DFT results

- dihafnium sulfide (space group P63/mmc, No. 194), Cl substituting for S, site fraction 1/8: PET-OMat-S (machine-learned potential) substitution energy E_sub 1.50 eV
- Pt7Li (space group Fm-3m, No. 225), Ni substituting for Pt (next to 2 Li and 10 Pt), site fraction 1/28: PBE substitution energy E_sub 0.17 eV
- ZrSSe, P substituting for S in a sheet, site fraction 1/12: PET-OMat-S (machine-learned potential) substitution energy E_sub 2.14 eV
- Al5P2As3 (space group R3m), Zn substituting for Al (site 3 of 5), 1 in 15: r2SCAN substitution energy E_sub 1.46 eV